First-principles data

| crystal | space group | functional | N(E) within ~0.2 eV of EF [states/eV per atom] | elastic stiffness constant C11 [GPa] | elastic stiffness constant C12 [GPa] | elastic stiffness constant C13 [GPa] | elastic stiffness constant C33 [GPa] | elastic stiffness constant C44 [GPa] |
|---|---|---|---|---|---|---|---|---|
| NaCuSi | P63/mmc | PBEsol | 0.551 | 80.71 | 105.4 | 25.19 | 25.77 | 20.41 |